We ran r²SCAN shifted to the HSE06 gap with spin–orbit coupling on YBiO2I2 in P4mm, tetragonal and found that its calculated onset above band gap is 0.30 eV, its onset of direct absorption at 10 per μm is 3.00 eV, its direct absorption at 589 nm is 0.00 per μm and its efficiency of an ideal solar cell 0.5 μm thick by direct absorption is 12.1 %.
We ran r²SCAN+U+rVV10 shifted to the HSE06 gap on Ti3ICl7 in Cm, monoclinic and found that its calculated onset above band gap is 0.08 eV, its onset of direct absorption at 10 per μm is 1.25 eV, its direct absorption at 589 nm is 0.42 per μm and its efficiency of an ideal solar cell 0.5 μm thick by direct absorption is 23.3 %.
When NbV2Se4 in C2/m, monoclinic is calculated with r²SCAN shifted to the HSE06 gap, the calculated onset above band gap is 0.06 eV, the onset of direct absorption at 10 per μm is 0.98 eV, the direct absorption at 589 nm is 44 per μm and the efficiency of an ideal solar cell 0.5 μm thick by direct absorption is 23.5 %.
We ran r²SCAN shifted to the HSE06 gap on CaCuO2 in Cmcm, orthorhombic and found that its calculated onset above band gap is 0.16 eV, its onset of direct absorption at 10 per μm is 3.78 eV, its direct absorption at 589 nm is 0.00 per μm and its efficiency of an ideal solar cell 0.5 μm thick by direct absorption is 0.6 %.
We ran r²SCAN shifted to the HSE06 gap on RaIr2O6 in P-31m and found that its calculated onset above band gap is 0.37 eV, its onset of direct absorption at 10 per μm is 1.87 eV and its efficiency of an ideal solar cell 0.5 μm thick by direct absorption is 23.4 %.
We ran r²SCAN+rVV10 shifted to the HSE06 gap on TlHfSe2F in P21/m and found that its calculated onset above band gap is 0.05 eV, its onset of direct absorption at 10 per μm is 2.42 eV, its direct absorption at 589 nm is 1.4 per μm and its efficiency of an ideal solar cell 0.5 μm thick by direct absorption is 22.0 %.
When NbO2I in Pnma, orthorhombic is calculated with r²SCAN+rVV10 shifted to the HSE06 gap, the calculated onset above band gap is 0.24 eV, the onset of direct absorption at 10 per μm is 2.70 eV, the direct absorption at 589 nm is 6.3 per μm and the efficiency of an ideal solar cell 0.5 μm thick by direct absorption is 20.7 %.
When NaSi3As3 in Pbam, orthorhombic is calculated with r²SCAN shifted to the HSE06 gap, the calculated onset above band gap is 0.24 eV, the onset of direct absorption at 10 per μm is 2.61 eV, the direct absorption at 589 nm is 0.051 per μm and the efficiency of an ideal solar cell 0.5 μm thick by direct absorption is 16.0 %.
When RbLi2As in Pmmn, orthorhombic is calculated with r²SCAN+rVV10 shifted to the HSE06 gap, the calculated onset above band gap is 0.54 eV, the onset of direct absorption at 10 per μm is 2.59 eV, the direct absorption at 589 nm is 2.8 per μm and the efficiency of an ideal solar cell 0.5 μm thick by direct absorption is 22.0 %.
When Ra3PbS4 in Pmmm, orthorhombic is calculated with r²SCAN shifted to the HSE06 gap with spin–orbit coupling, the calculated onset above band gap is 0.10 eV, the onset of direct absorption at 10 per μm is 2.49 eV, the direct absorption at 589 nm is 0.00 per μm and the efficiency of an ideal solar cell 0.5 μm thick by direct absorption is 15.6 %.
When NaCoTiSe3 in P21/m, monoclinic is calculated with r²SCAN shifted to the HSE06 gap, the calculated onset above band gap is 0.18 eV, the onset of direct absorption at 10 per μm is 1.27 eV, the direct absorption at 589 nm is 32 per μm and the efficiency of an ideal solar cell 0.5 μm thick by direct absorption is 23.3 %.
We ran r²SCAN+rVV10 shifted to the HSE06 gap on HgUCl4 in C2/c, monoclinic and found that its calculated onset above band gap is 0.04 eV, its onset of direct absorption at 10 per μm is 2.80 eV, its direct absorption at 589 nm is 5.2 per μm and its efficiency of an ideal solar cell 0.5 μm thick by direct absorption is 28.8 %.
When Sr3SnH2 in Cmcm, orthorhombic is calculated with r²SCAN+rVV10 shifted to the HSE06 gap, the calculated onset above band gap is 0.36 eV, the onset of direct absorption at 10 per μm is 1.50 eV, the direct absorption at 589 nm is 57 per μm and the efficiency of an ideal solar cell 0.5 μm thick by direct absorption is 13.3 %.
We ran r²SCAN shifted to the HSE06 gap on Rb2ZnSn in Cmcm, orthorhombic and found that its calculated onset above band gap is 0.19 eV, its onset of direct absorption at 10 per μm is 1.78 eV, its direct absorption at 589 nm is 40 per μm and its efficiency of an ideal solar cell 0.5 μm thick by direct absorption is 22.5 %.
We ran r²SCAN+rVV10 shifted to the HSE06 gap on Fr2MnPo2 in Ibam, orthorhombic and found that its calculated onset above band gap is 0.24 eV, its onset of direct absorption at 10 per μm is 2.92 eV, its direct absorption at 589 nm is 0.00 per μm and its efficiency of an ideal solar cell 0.5 μm thick by direct absorption is 15.6 %.
We ran r²SCAN shifted to the HSE06 gap with spin–orbit coupling on Li2BiSbSe4 in P2/m, monoclinic and found that its calculated onset above band gap is 0.13 eV, its onset of direct absorption at 10 per μm is 1.73 eV, its direct absorption at 589 nm is 13 per μm and its efficiency of an ideal solar cell 0.5 μm thick by direct absorption is 25.8 %.